{"compound": "KRb3Ag4Se4", "space_group": "#107", "method": "r2SCANh", "computed E_gap [eV]": 1.49}
{"compound": "Cd6Te5Se", "space_group": "#8", "system": "+0.75% isotropic strain within the (010) plane", "method": "HSE06", "computed E_gap [eV]": 1.29}
{"compound": "MgGaTlSe2Te2", "space_group": "#5", "system": "applied [001]–[010] shear of +1.5%", "method": "TASK", "computed E_gap [eV]": 1.15}
{"compound": "AsPO2F2", "space_group": "P1", "method": "r2SCAN+D3(BJ)", "computed E_gap [eV]": 3.90}
{"compound": "Ca3Sn2PbTe6", "space_group": "#12", "system": "+0.5% isotropic strain within the (001) plane", "method": "TASK", "computed E_gap [eV]": 1.03}
{"compound": "CdHgZn2S4", "space_group": "#8", "system": "uniaxial strain ∥ [010]: +1.5%, transverse dimensions constant", "method": "evGW0@r2SCAN", "computed E_gap [eV]": 2.18}
{"compound": "ordered MgS0.5Te0.5", "space_group": "#156", "method": "PBEsol", "computed E_gap [eV]": 1.45}
{"compound": "YAuSe2", "space_group": "#166", "system": "with the lattice vectors of YAuS2", "method": "HSE06", "computed E_gap [eV]": 2.18}